We ran r2SCAN+rVV10 on the reaction Ga(C2H5)2* → GaC2H5* + H* + C2H4(g) (β-hydride elimination; the group's β H atom goes to a surface Si atom that is three or more bonds from its site) at the two atoms of one dimer (Si-Ga(C2H5)2 and Si-H) on otherwise clean Si(001)-(2×1) surface (2.36 nm² supercell) (remark: the surface rearranged as it relaxed) and found that its new H-Si bond length in the product is 1.49 Å.